Computed values

compound, symmetry, system, theory, remark, result, experimental value
PdTl2F6, "P-3m1, #164", "(10-10) surface, 10.2 Å film", HLE16, -, electron affinity χ 6.80 eV, -
NbSnS2Se2, "P-3m1, #164", -, r2SCAN+rVV10, -, unit cell dimension a 3.586 Å; lattice parameter c 12.13 Å, -
Ba2Fe2OSe2F2, "I4/mmm, #139", "(100) surface, 4.1 Å film", PBEsol, -, electron affinity χ 4.09 eV, -
α-Ta, -, "(311) surface, 5.4 Å film", vdW-DF2, doubtful: it includes the strain energy of another functional's geometry, γ_surf 2.37 J m-2, Ta (Im-3m): mean surface energy = 2.5 J/m² (at the melting point)
Bi2InSbSTe5, "Pm, #6", -, r2SCAN+D3(BJ), doubtful, electron effective mass m* 0.18 mₑ, -
LuCu2O4, I41/a, "neutral Lu vacancy, 28-atom cell", vdW-DF2, -, "near-Fermi-level density of states (DOS, window half-width ≈ 0.4 eV) 0.334 states/eV per atom; net spin magnetization integrated over the cell 0.000 Bohr magnetons; maximum atom-resolved spin moment 0.000 Bohr magnetons", -
PtPdAgGa, "P4mm, #99", -, r2SCAN, -, unit cell dimension a 2.918 Å; lattice parameter c 7.181 Å, -
LuCo2Ge2, "I4/mmm, #139", "In_Ge, 1 in 10", optPBE-vdW, -, ΔE_sub 1.67 eV, -
Ga2Al3BN6, "R3, #146", "neutral V_Al, 48-atom cell", r2SCAN, -, theoretical largest spacing between adjacent energy levels near the Fermi level 2.276 eV; theoretical energy of the lowest unoccupied state relative to the highest occupied state 0.831 eV, -
SrAg3Ga4, P4/mmm, -, r2SCAN, -, "near-Fermi-level density of states (DOS, window half-width ≈ 0.4 eV) 0.378 states/eV per atom", -
Sr4SbBr5, "C2/m, #12", "(100) surface, 9.2 Å film", BEEF-vdW, -, electron affinity χ 2.36 eV, -
LaZnAl2Si, "I4mm, #107", "neutral La_Al, 25-atom cell", r2SCAN, -, average outward relaxation of the first-neighbor shell around the defect 0.226 Å; largest displacement of a host atom 0.297 Å, -
Au5Cu, "P4/mmm, #123", "(110) surface, 4.0 Å film", r2SCAN, -, "near-Fermi-level density of states (DOS, window half-width ≈ 0.2 eV) 0.315 states/eV per atom", -
WV3SeTe7, Cm, "neutral Te vacancy (site 5 of 7), 36-atom cell", r2SCAN, -, "near-Fermi-level density of states (DOS, window half-width ≈ 0.4 eV) 0.293 states/eV per atom; spin polarization ratio near the Fermi energy 44.57 %; net spin magnetization integrated over the cell 11.02 Bohr magnetons; maximum atom-resolved spin moment 1.837 Bohr magnetons", -
Pd2CuAl, "I4/mmm, #139", "Fe_Pd, 25% Fe", PBEsol+DMFT, -, maximum PM-phase persistent d-shell moment 2.033 Bohr magnetons; max. instantaneous d moment 2.377 Bohr magnetons, -
demicheleite-(Cl) (BiSCl), "Pnma, #62", "Ge_Bi, 1 in 8", rev-vdW-DF2, -, net spin magnetization integrated over the cell 0.999 Bohr magnetons; maximum atom-resolved spin moment 0.239 Bohr magnetons, -